Compound	Symmetry	System	Method	Remark	Result
diamond (C)	-	Cl interstitial (Clᵢ), charge state +1	PBEsol	from a small supercell, whose images affect the defect strongly	on-site force constant of Cl along the softest direction 17.2 eV/Å²; middle eigenvalue of the on-site force-constant matrix of Cl 52.0 eV/Å²; on-site force constant of Cl along the stiffest direction 113 eV/Å²
wurtzite AlN	-	substitutional Cl on the N site (ClN), charge state +2	r2SCAN	-	on-site force constant of Cl along the softest direction 9.8 eV/Å²; middle eigenvalue of the on-site force-constant matrix of Cl 11.9 eV/Å²; on-site force constant of Cl along the stiffest direction 11.9 eV/Å²
zinc-blende AlAs	F-43m, cubic	substitutional Cl on the As site (ClAs), charge state +2	r2SCAN	rough, as an atom is too loosely held to be harmonic	on-site force constant of Cl along the softest direction 1.6 eV/Å²; middle eigenvalue of the on-site force-constant matrix of Cl 1.6 eV/Å²; on-site force constant of Cl along the stiffest direction 1.8 eV/Å²
zinc-blende AlP	-	substitutional Cl on the P site (ClP), charge state +2	HSE06	-	on-site IFC of Cl (isotropic) 2.4 eV/Å²